Within optPBE-vdW, tetragonal NiAu (P4/nmm) is found to have a DOS near EF (about ±0.2 eV) of 1.009 states/eV per atom, an average electron speed at the Fermi level of 2.830 10⁵ m/s and a spin polarization around the Fermi energy of -57.13 %.

Within HSE06, the (110) surface of WIr2In (P4/mmm) (12.1 Å film) is found to have a DOS near EF (about ±0.2 eV) of 0.444 states/eV per atom.

B1 ThC was studied in r2SCAN, where its DOS near EF (about ±0.2 eV) equals 0.394 states/eV per atom and its average electron speed at the Fermi level equals 4.326 10⁵ m/s.

orthorhombic TiPdAu2 (Pmmn) was studied in LDA, where its DOS near EF (about ±0.2 eV) equals 0.645 states/eV per atom.